First-principles data

Compound & Case & Functional & Remark & Ge Bader charge (core-hole state, incl. hole charge) [e] \\
\hline
bare Ge(100), with buckled dimers (p(2×2)) & surface Ge atom (bonded to 4 Ge, and to W of the adsorbate; 1.9 Å below the adsorbate-free surface's top heavy atom) beside the adsorbed product of the step WF5* → WF4* + F* (earlier: WF6 dissociates at its bond to F), coverage 0.78 per nm² & r2SCAN on r2SCAN+rVV10 geometries & the product may have lower forms; less sure, as electrons probably drifted into a level that the hole pulls down & -0.50 \\